DFT results

DD-PBE0 on HSE06 geometries predicts that the (F_O + Zr_Hf) complex in Hf1 O2 (Pca2₁) (charge 0, spin 1/2, on the O site with 3 Hf at a mean 2.10 Å, about C1 symmetry, nucleus: Hf with 7 O at 2.06 to 2.25 Å, 3.22 Å from the atom with the most spin) (remark: hardly checked against measurements for such a metal; the electron may be partly the host's own; the isotropic part lacks core polarization) has an A_iso(¹⁷⁷Hf) of -9.57 MHz and a ¹⁷⁷Hf anisotropic hyperfine parameter b (A∥ = a + 2b) of 3.51 MHz.